Compound & Symmetry & Method & Remark & ΔH$_{mix}$ relative to Li$_{3}$TaO$_{4}$ (C2/m) and Na$_{3}$TaO$_{4}$ (C2/m) [meV/atom] \\
\hline
monoclinic NaLi$_{2}$TaO$_{4}$ & C2/m & PBEsol & doubtful: the cell and its end members may not have kept one structure & 27.41 \\